{"formula": "Si diffusion in Mo (bulk)", "xc": "r2SCAN meta-GGA", "remark": "this method missed its lab check", "Q (formation + migration) [eV]": 4.24}
{"formula": "Zn grain-boundary diffusion in fcc Rh along the Σ5 (210)[001] symmetric tilt boundary", "xc": "r2SCAN meta-GGA", "remark": "this method missed its lab check", "Q ∥ [001] (incl. any defect formation) [eV]": 1.77, "Q ∥ [1-20] (incl. any defect formation) [eV]": 2.24, "activation energy in the easiest direction minus the bulk value [eV]": -1.71, "ΔQ + E_seg for the direction of lowest activation energy, with ΔQ = Q_gb − Q_bulk [eV]": -1.96}
{"formula": "Pd grain-boundary diffusion in fcc Cu along the Σ5 (210)[001] symmetric tilt boundary", "xc": "RPBE", "remark": "the same calculation in r2SCAN missed its lab check", "Q ∥ [001] (incl. any defect formation) [eV]": 0.96, "Q ∥ [1-20] (incl. any defect formation) [eV]": 1.02, "activation energy in the easiest direction minus the bulk value [eV]": -0.86, "ΔQ + E_seg for the direction of lowest activation energy, with ΔQ = Q_gb − Q_bulk [eV]": -1.11}
{"formula": "Sn grain-boundary diffusion in the (10-11)[1-210] symmetric tilt GB of HCP Ru", "xc": "DFT (PBEsol)", "remark": "the same calculation in r2SCAN missed its lab check", "Q ∥ [1-210] (incl. any defect formation) [eV]": 3.68, "Q ∥ [10-1-2] (incl. any defect formation) [eV]": 4.44, "activation energy in the easiest direction minus the bulk value [eV]": -1.38, "ΔQ + E_seg for the direction of lowest activation energy, with ΔQ = Q_gb − Q_bulk [eV]": -1.63}
{"formula": "C diffusion along the Ru(0001)/N-terminated TiN(111) coincidence interface", "case": "16:13 lattice match, 13.9° rotation, strains of 0.3% and 0.3% in TiN", "xc": "RPBE", "remark": "the same calculation in r2SCAN missed its lab check; an idealized interface", "Q ∥ [2-1-10] (incl. any defect formation) [eV]": 1.24, "Q ∥ [01-10] (incl. any defect formation) [eV]": 1.24, "activation energy in the easiest direction minus the bulk value [eV]": -0.16, "ΔQ + E_seg for the direction of lowest activation energy, with ΔQ = Q_gb − Q_bulk [eV]": -0.44}
{"formula": "P atom migration along the coincidence-matched Rh(111)/TiN(111) heterointerface with N-terminated TiN", "case": "16:13 lattice match, 13.9° rotation, strains of -0.4% and -0.4% in TiN", "xc": "DFT (PBEsol)", "remark": "the same calculation in r2SCAN missed its lab check; an idealized interface", "Q ∥ [-101] (incl. any defect formation) [eV]": 1.27, "Q ∥ [1-21] (incl. any defect formation) [eV]": 1.27, "activation energy in the easiest direction minus the bulk value [eV]": -1.24, "ΔQ + E_seg for the direction of lowest activation energy, with ΔQ = Q_gb − Q_bulk [eV]": -1.80}
{"formula": "diffusion of Cl along the Mo(110)–TaN(0001) coincidence boundary, with Ta-terminated WC-type TaN", "case": "15:14 lattice match, 0.4° rotation, strains of 1.4% and -0.7% in TaN", "xc": "DFT (PBEsol)", "remark": "the same calculation in r2SCAN missed its lab check; an idealized interface", "Q ∥ [-111] (incl. any defect formation) [eV]": 3.19, "Q ∥ [1-12] (incl. any defect formation) [eV]": 3.04, "activation energy in the easiest direction minus the bulk value [eV]": -0.12, "ΔQ + E_seg for the direction of lowest activation energy, with ΔQ = Q_gb − Q_bulk [eV]": -0.52}
{"formula": "Cl diffusion along the coincidence interface of Mo(001) with TiN(001)", "case": "8:9 lattice match, 45° rotation, strains of -0.7% and -0.7% in TiN", "xc": "DFT (PBEsol)", "remark": "the same calculation in r2SCAN missed its lab check; an idealized interface", "Q ∥ [010] (incl. any defect formation) [eV]": 2.50, "Q ∥ [-100] (incl. any defect formation) [eV]": 2.50, "activation energy in the easiest direction minus the bulk value [eV]": -0.66, "ΔQ + E_seg for the direction of lowest activation energy, with ΔQ = Q_gb − Q_bulk [eV]": -3.45}
{"formula": "H diffusion along the coincidence interface of Rh(111) with N-terminated wurtzite AlN(000-1)", "case": "4:3 lattice match, 30° rotation, strains of -0.1% and -0.1% in AlN", "xc": "RPBE", "remark": "the same calculation in r2SCAN missed its lab check; an idealized interface", "Q ∥ [-101] (incl. any defect formation) [eV]": 0.37, "Q ∥ [1-21] (incl. any defect formation) [eV]": 0.37, "activation energy in the easiest direction minus the bulk value [eV]": 0.00, "ΔQ + E_seg for the direction of lowest activation energy, with ΔQ = Q_gb − Q_bulk [eV]": -0.13}
{"formula": "Cu diffusion in Ir (bulk)", "xc": "r2SCAN meta-GGA", "remark": "this method missed its lab check", "Q (formation + migration) [eV]": 4.02}
{"formula": "F diffusion along the coincidence interface of Rh(111) with two sheets of graphene", "case": "13:16 interface supercell, layers twisted by 13.9°, graphene lattice strained -1.6% and -1.6%", "xc": "RPBE+D4", "remark": "the same calculation in r2SCAN missed its lab check; an idealized interface; its electronic state is unsure; its dispersion energy is unsure", "Q ∥ [-101] (incl. any defect formation) [eV]": 0.45, "Q ∥ [1-21] (incl. any defect formation) [eV]": 0.45, "activation energy in the easiest direction minus the bulk value [eV]": -2.14, "ΔQ + E_seg for the direction of lowest activation energy, with ΔQ = Q_gb − Q_bulk [eV]": -5.57}
{"formula": "C diffusion along the coincidence interface of Ir(111) with N-terminated wurtzite AlN(000-1)", "case": "matched at 4:3 surface cells, rotated by 30°, AlN strained by 1% and 1%", "xc": "DFT (PBEsol)", "remark": "the same calculation in r2SCAN missed its lab check; an idealized interface", "Q ∥ [-101] (incl. any defect formation) [eV]": 1.11, "Q ∥ [1-21] (incl. any defect formation) [eV]": 1.11, "activation energy in the easiest direction minus the bulk value [eV]": -0.62, "ΔQ + E_seg for the direction of lowest activation energy, with ΔQ = Q_gb − Q_bulk [eV]": -2.20}